DFT results

When the reaction Hf* + 4 F* + 3 HCOOH(g) → Hf vacancy + HfF(HCOO)3(g) + 3 HF(g) at a top Hf atom (originally bonded to 6 F) on HfF₄ (100) (cell area 1.52 nm²) is calculated with HSE06-D3(BJ)//r²SCAN+rVV10 (remark: r2SCAN+rVV10 missed its lab check on which materials etch), the overall reaction energy per atom removed is 3.70 eV.
When the reaction Al* + 3 F* + CH4(g) → Al vacancy + AlF2(CH3)(g) + HF(g) at a top Al atom (originally bonded to 3 O and 3 F) on fluorinated α-Al₂O₃(0001) with 15.3×10¹⁴ F/cm² (cell area 1.37 nm²) is calculated with HSE06-D3(BJ)//r²SCAN+rVV10 (remark: r2SCAN+rVV10 missed its lab check on which materials etch), the overall reaction energy per atom removed is 6.23 eV.
When the reaction Al* + 3 F* + Hacnac(g) → Al vacancy + AlF2(acnac)(g) + HF(g) (acnac = 4-iminopent-2-en-2-olate) at a top Al atom (originally bonded to 5 F) on (011̄2) surface of α-AlF₃ at its pentacoordinate site (cell area 1.92 nm²) is calculated with HSE06-D3(BJ)//r²SCAN+rVV10 (remark: r2SCAN+rVV10 missed its lab check on which materials etch), the overall reaction energy per atom removed is 4.14 eV.
When the reaction Zn* + 2 F* + Hhfac(g) → Zn vacancy + ZnF(hfac)(g) + HF(g) at a top Zn atom (originally bonded to 5 F) on ZnF₂ (110) (cell area 1.65 nm²) is calculated with RPBE//r²SCAN+rVV10 (remark: r2SCAN+rVV10 missed its lab check on which materials etch), the overall reaction energy per atom removed is 1.59 eV.
When the etch reaction 1/2 In2O3(s) + 3 HCl(g) + 2 CH3CN(g) → InCl3(CH3CN)2(g) + 1.5 H2O(g) of periodic bulk crystal of In₂O₃ in Ia-3 is calculated with r²SCAN+rVV10, the overall reaction energy per atom removed is -1.56 eV.
We ran RPBE//r²SCAN+rVV10 on the reaction Ga* + 3 F* + 3 Al(CH3)3(g) → Ga vacancy + Ga(CH3)3(g) + 3 AlF(CH3)2(g) at a top Ga atom (originally bonded to 5 F) on GaF₃(011̄2) at its fivefold site (cell area 2.01 nm²) (remark: r2SCAN+rVV10 missed its lab check on which materials etch) and found that its overall reaction energy per atom removed is -1.03 eV.
When the reaction Zn* + 2 F* + 2 Htfac(g) → Zn vacancy + Zn(tfac)2(g) + 2 HF(g) (tfac = trifluoroacetylacetonate) at a top Zn atom (originally bonded to 4 F and 1 O) on fluorinated wurtzite ZnO(101̄0) with 11.9 F/nm² (cell area 1.34 nm²) is calculated with RPBE//r²SCAN+rVV10 (remark: r2SCAN+rVV10 missed its lab check on which materials etch; the surface is metastable, as it has a lower form), the overall reaction energy per atom removed is 0.84 eV.
When the etch reaction LaF3(s) + CH3SH(g) → LaF2(SCH3)(g) + HF(g) of periodic bulk crystal of LaF₃ in P-3c1 is calculated with RPBE//r²SCAN+rVV10 (remark: only r2SCAN+rVV10 has a lab check's verdict), the overall reaction energy per atom removed is 3.40 eV.